When the etch step (*Ge)GeBr3 + HCl(g) → *GeH + GeBr3Cl(g) (HCl breaking the last Ge-Ge back bond) on Ge(111), with one H on each top Ge atom (1.25 nm² cell) is calculated with r2SCAN+rVV10, the zero-point correction to the activation barrier (from the adsorbed state) is -0.08 eV, the zero-point correction to the transition-state energy (relative to the separated reactants) is -0.05 eV, the zero-point correction to the adsorption energy before reaction is 0.03 eV and the zero-point correction to the reaction energy (from the separated reactants to the separated products) is 0.04 eV.
We ran r2SCAN+rVV10 on the reaction O-H* + O-Cu(dmap)* → (O)2Cu* + Hdmap (later ligand exchange; following O-H* + Cu(dmap)2 → O-Cu(dmap)* + Hdmap; the grafted Cu is bonded to one O of the surface; dmap = 1-dimethylamino-2-propoxo) on amorphous SiO2 with 4.1 OH per nm² (1.45 nm² cell) (remark: one patch of a glass that a learned potential made) and found that its zero-point correction to the activation barrier (from the start of the path) is -0.11 eV.